DFT results

Within PBEsol, CoBC4N4 (C2/c) is found to have a net magnetization of 0.00 μB/atom.

CuMnO4H2 (Cm) was studied in r2SCAN+rVV10 (remark: the magnetic order is undecided), where its net magnetization equals 0.25 μB/atom.

the Gd-Pd-Al compound GdPd2Al (Pnma) was studied in r²SCAN, where its ΔEf equals -0.91 eV per atom.

barium palladium fluoride (Ba2PdF6) (Cmce) was studied in r²SCAN, where its calculated E_gap equals 2.21 eV.

Within PBE, PrCo4B3 (P4/nbm) is found to have a volumetric mass density of 7.43 g/cc, a signed distance to the hull of all other phases (positive above) of 194 meV atom⁻¹ and a Fermi-level density of states of 1.06 per eV per atom.

MnNi2TeO6 (R3) was studied in r²SCAN, where its mean atomic volume equals 10.8 Å³/atom.

TaTeI (R3m) was studied in r²SCAN, where its net magnetization equals 0.00 μB/atom.

Pb2XeI2F2 (I4/mmm) was studied in r2SCAN+rVV10, where its net magnetization equals 0.00 μB/atom.

lithium silver sulfide (Li3AgS2) (I-42d) was studied in r2SCANh, where its calculated direct gap Eg^dir equals 3.14 eV, its volumetric mass density equals 3.23 g/cc and its signed distance to the hull of all other phases (positive above) equals 19 meV atom⁻¹.

Within r²SCAN, sylvite (muriate of potash) is found to have an ion-clamped dielectric constant (r²SCAN) of 2.25. As measured, it has an electronic permittivity of 2.1 (table mostly at 300 K).

Within r2SCAN+rVV10, lead yttrium chloride (Pb2YCl7) (Cmc2_1) is found to have a mean atomic volume of 25.6 Å³/atom.

Ta2Ni3Si (P63/mmc) was studied in PBEsol, where its mean atomic volume equals 12.6 Å³/atom.

tungsten aluminum carbide (W4AlC5) (P6_3/mmc) was studied in PBE, where its volumetric mass density equals 13.29 g/cc, its signed distance to the hull of all other phases (positive above) equals 89 meV atom⁻¹, its cohesive energy per atom equals 7.68 eV per atom and its Fermi-level density of states equals 0.34 per eV per atom.

Within the RPA on formation and cohesion (on PBEsol's orbitals), the Y-Co-Al compound YCoAl2 (Cmcm) (remark: from ferromagnetic hcp Co) is found to have a ΔEf^RPA of -0.52 eV per atom.

Within the RPA on the volume (on PBEsol's orbitals), Fr4Sb2S5 (C2) is found to have an equilibrium volume V0 within the random phase approximation (RPA) of 40.06 Å³/atom.

C14 Laves phase DyMg2 (P63/mmc) was studied in PBE, where its bulk modulus B equals 43 GPa.

Rb2LiCrBr6 (P-3m1) was studied in r2SCAN+rVV10, where its site magnetic moment (max.) equals 2.84 Bohr magnetons, its magnetic polarization J equals 0.00 T and its energy change from FM to the most stable non-FM ordering equals -3 meV per magnetic atom.

calcite-type magnesium carbonate was studied in HSE06, where its calculated E_gap equals 7.18 eV.

Within HSE06, potassium metastannate (Cmc2_1) is found to have a calculated E_gap of 3.99 eV.

the Ta-Mn-Ir compound TaMn6Ir6 (Cmmm) was studied in r²SCAN, where its ΔEf equals -0.48 eV per atom.

sodium thallium beryllium fluoride (NaTl3Be2F8) (P-3m1) was studied in HSE06, where its mean atomic volume equals 15.9 Å³/atom.

Within r²SCAN, the Sm-Bi compound Sm2Bi (Pnma) (remark: 4f moments left out) is found to have a net magnetization of 0.36 μB/atom.

Within r2SCAN+rVV10, BiCe4O4I (P4/mmm) is found to have a volumetric mass density of 7.39 g/cc, a signed distance to the hull of all other phases (positive above) of 5 meV atom⁻¹, a cohesive energy per atom of 6.25 eV per atom and a Fermi-level density of states of 0.34 per eV per atom.

CaSi3 (I4/mmm) was studied in r²SCAN, where its shear modulus equals 47 GPa and its Young's modulus equals 112 GPa.

NaNO3 (C2/c) was studied in DD-r2SCANH, where its difference between the lowest direct and fundamental band gaps (E_dir − Eg) in DD-r2SCANH equals 0.15 eV.

Within HSE06, Cs3Mn4F12 (P4/mmm) is found to have a calculated E_gap of 0.00 eV.

disodium dithionate (C2/m) was studied in PBE, where its mean atomic volume equals 13.8 Å³/atom.

Within r²SCAN, potassium ruthenium rhodium antimonide (KRuRhSb2) (P4/nmm) is found to have a ΔEf of -0.39 eV per atom.

Within HSE06, radium cadmium arsenide (Ra2CdAs2) (Cmc2_1) is found to have a calculated direct gap Eg^dir of 0.73 eV.

Within the Bethe-Salpeter equation (on r2SCAN's bands), BaSrI4 (Pca21) is found to have a Bethe-Salpeter binding energy Eb of the first singlet exciton of 0.700 eV, an E(first non-dark singlet) − E(S1) of 0.000 meV and an exciton singlet–triplet splitting of 51.6 meV.

Within r²SCAN, YCo3 (R-3m) is found to have a volumetric mass density of 7.51 g/cc, a cohesive energy per atom of 4.66 eV per atom and a Fermi-level density of states of 0.88 per eV per atom.

lutetium oxide fluoride (P-3m1) (no spin) was studied in HSE06+D3, where its ΔEf equals -4.00 eV per atom.